chalcopyrite ZnGeN₂
functional: r²SCAN
in-plane (ab) electron effective mass: 0.20 m_e
electron mass parallel to the c-axis: 0.19 m_e

Ho₃(SeO₃)₄F (space group P6₃mc)
functional: r²SCAN
in-plane (ab) electron effective mass: 20 m_e
electron mass parallel to the c-axis: 4.7 m_e

NiScTeO6 (space group P42nm)
functional: r²SCAN+U
in-plane (ab) electron effective mass: 24 m_e
electron mass parallel to the c-axis: 36 m_e

Mg₁₄MnTiO₁₆ (space group Pmmm)
functional: r²SCAN+U
electron mass parallel to the c-axis: 0.37 m_e
b-axis electron effective mass: 0.37 m_e
electron effective mass along [100]: 0.38 m_e

Al₂Si₂O₅(OH)₄ (space group Cc)
functional: r²SCAN+rVV10
electron effective mass along a direction 32° from [101̄]: 0.50 m_e
electron effective mass perpendicular to that direction: 0.49 m_e

CsY(NH₂)₄ (space group C2/c)
functional: r²SCAN
m_e* at 15° from the ab-plane normal: 0.51 m_e
electron effective mass perpendicular to that direction: 0.48 m_e

AsSBr (space group P2₁/c)
functional: r²SCAN+rVV10
b-axis electron effective mass: 0.70 m_e
effective mass of electrons at an angle of 4° to the crystallographic a axis: 0.81 m_e
m_e* at 4° from the ab-plane normal: 1.3 m_e

BaBiAtO₆ (space group P312)
functional: r²SCAN
in-plane (ab) electron effective mass: 3.5 m_e
electron mass parallel to the c-axis: 1.5 m_e

CsN₂H₅S₂O₆ (space group P2₁2₁2₁)
functional: r²SCAN+rVV10
electron effective mass along [100]: 0.48 m_e
b-axis electron effective mass: 0.57 m_e
electron mass parallel to the c-axis: 0.59 m_e

C₂H₁₂Cl₄N₆Zn (space group P1̄)
functional: r²SCAN+rVV10
electron effective mass at 10° from the b axis: 0.52 m_e
electron effective mass along a direction 12° from [101̄]: 0.62 m_e
electron effective mass along a direction 28° from [101]: 0.77 m_e

Cs4CeY3S8 (space group R-3m)
functional: r²SCAN+rVV10
in-plane (ab) electron effective mass: 0.53 m_e
electron mass parallel to the c-axis: 0.62 m_e

Rb3MnH8 (space group P63mc)
functional: r²SCAN
in-plane (ab) electron effective mass: 14 m_e
electron mass parallel to the c-axis: 21 m_e